diffusion of the pair of substitutional S and a vacancy on Si sites along the (101) twin boundary in MnP-type NiSi was studied in DFT-r2SCAN (remark: not checked against measurements), where its segregation energy from the same defect in bulk NiSi (negative if bound) equals -0.19 eV.
Within RPBE on rescaled rev-vdW-DF2 geometries, the atomic F adsorbate on the Rh(110) slab (fluorine in the energetically favored site, area density 1.6 nm⁻²) (remark: the same calculation in rev-vdW-DF2 missed its lab check on pure metals) is found to have an adsorption energy (F taken from gaseous HF minus ½ H2, negative if exothermic) of 0.00 eV.
P_Ge-V_O in alpha-quartz germanium dioxide (charge -1, atom: Ge with 3 O at 1.77 to 1.79 Å and 1 Ge at 2.48 Å, 1.4 Å from the defect) was studied in r2SCAN ΔSCF (remark: such values missed their lab check), where its initial-state part of the Ge 2p shift (relative to the perfect crystal) equals -0.31 eV.
Within LAK on r2SCAN geometries, an O atom (bonded to 2 In and 1 Ga; 3.34 Å from the defect) at an O vacancy (charge 0; the missing O was bonded to 3 Ga; nearest metals Ga at 1.6 Å, Ga at 2.5 Å, Zn at 2.6 Å, Ga at 2.6 Å and Ga at 3.3 Å) in amorphous multicomponent oxide with In, Ga and Zn cations in a mole ratio of 1:3:2 (remark: such values missed their lab check; a learned potential made the glass) is found to have a quadrupole coupling C_Q of ¹⁷O of 5.84 MHz.
Within r2SCAN+rVV10 on rescaled rev-vdW-DF2 geometries, outward B diffusion at TiSi(210) (Si/Ti termination) (axes b < c < a, 1.0 B atoms/nm², from its most stable site 2.15 to 4.3 Å deep to that up to 2.15 Å deep) (remark: not checked against measurements) is found to have an overall barrier (without zero-point energy) of 1.89 eV.
Within harmonic transition-state theory on rev-vdW-DF2, the reaction MoCl5* → MoCl4* + Cl* on Mo(321) precovered with 5.4 Si per nm² (1.11 nm² cell) (remark: this method missed its lab check on clean surfaces' barriers; may be too fast, as any rise to the separated fragments isn't counted) is found to have a log10 of the reaction probability per collision from the gas (300 °C) of 0.0.
Within rev-vdW-DF2, Ru(CH₂CHCHCH₂)(CO)₃ on H-precovered Ru(0001) (10.1 H/nm²) (cell cross-section 1.59 nm^2) (remark: this method missed its lab check on clean surfaces; a ligand is bound by another atom than usual; the search may have missed a lower arrangement of the layer) is found to have an adsorption energy (negative if bound) of -3.45 eV and a change in adsorption energy from the clean surface (positive if weaker) of 0.78 eV.
Zn₀.₆₇Mg₀.₃₃O in the flat-layer P6_3/mmc-type hexagonal structure (planarity imposed), cation sites 4.17% occupied by Sn and 4.17% vacant for charge neutrality (fully relaxed, single Zn₂₈Mg₁₆Sn₂O₄₈ SQS) was studied in r2SCAN+rVV10, where its effective coordination number of Zn equals 4.5, its mean bond length of Zn equals 2.031 Å, its effective coordination number of Mg equals 4.6, its mean bond length of Mg equals 2.023 Å, its effective coordination number of Sn equals 4.8 and its mean bond length of Sn equals 2.012 Å.
Within RPBE//rev-vdW-DF2, the reaction IrF6* + Si* → IrF5* + SiF* on Ir(211) precovered with 3.7 Si per nm² (1.09 nm² cell) (remark: it may split as it lands; only an estimate, as no saddle converged) is found to have an activation barrier from the separately adsorbed reactants of 0.48 eV.
Within DFT-PBEsol, one adsorbed Fe atom on an Zr(0001) substrate (remark: the same calculation in r2SCAN+rVV10 missed its lab check on barriers; the adatom is metastable, as it's lower once it enters or rearranges the surface; functionals disagree on its spin) is found to have a hopping diffusion barrier in the easiest direction of 0.438 eV.
One impact of a neutral 25 eV Ar atom on Cl-terminated Si(100)-(2×1) with 3.4 Cl per nm² replaced by F (θi = 0°, b = 1.55 Å from F at +1.5 Å and 1.89 Å from Si at 0 Å relative to the top, T_slab = 0 K, depth positive below the host's top atom and negative above) was studied in r2SCAN molecular dynamics (remark: one trajectory, not a mean), where its gain in potential energy (at 482.5 fs) equals 7.93 eV and its gain in potential energy (at 524.5 fs) equals 6.67 eV.
the reaction NiCp(NO)* + H* → Ni(NO)* + CpH* on Si-terminated NiSi2(111) precovered with 7.8 H per nm² (cell cross-section 1.15 nm^2) was studied in optB88-vdW//rev-vdW-DF2 (remark: the same calculation in rev-vdW-DF2 missed its lab check on clean surfaces' barriers; the layer rearranges into a higher form than its reference, and a lower one may exist; the surface itself rearranges; DFT didn't follow the whole path), where its activation barrier from the separately adsorbed reactants equals 0.68 eV.
Within DD-RSH-CAM, the point defect Au_As in monoclinic arsenic triselenide (Wyckoff position 4e, coordinated by 3 Se at 2.43 Å on average) (remark: a lower state may be missing) is found to have an emission width at 300 K (electron capture at charge 0) of 0.27 eV.
Within DFT-r2SCAN, the Ti adatom on Si/Ti-terminated C54 TiSi2(100) (ideal (unreconstructed) surface, lattice constants in order a < b < c) (remark: this method missed its lab check on pure metals' adatoms; a lower path may exist; may depend on the cell's size; uses lower magnetic states in which it wasn't relaxed; this ideal face wouldn't be stable in equilibrium; the path runs obliquely to this direction) is found to have a migration barrier (across [0-11]) of 2.07 eV and a migration barrier counted from the lowest metastable state on its path (across [0-11]) of 0.71 eV.
Within r2SCAN on HSE06 geometries, Ga on Si's site next to Ti on Si's site in 4H-SiC [P63mc] (4H polytype, charge 0, spin 1/2, on the hexagonal site of Si and the quasi-cubic site of Si, about Cs symmetry, nucleus: Ti with 4 C at 1.97 to 2.01 Å, part of the defect, 3.7 Å from the atom with the most spin) (remark: not checked against measurements; probably depends on the cell's size) is found to have a quadrupole coupling eQVzz/h of ⁴⁷Ti of 14.9 MHz.
polar orthorhombic (Pca21) Hf₀.₅Zr₀.₅O₂ with Ba on 6.25% of the cation sites and Nb on 12.5% of the cation sites (fully relaxed, single Hf₁₃Zr₁₃Nb₄Ba₂O₆₄ SQS) was studied in r2SCAN+rVV10, where its effective coordination number of Ba equals 6.8, its mean bond length of Ba equals 2.511 Å, its effective coordination number of O equals 3.2 and its mean bond length of O equals 2.123 Å.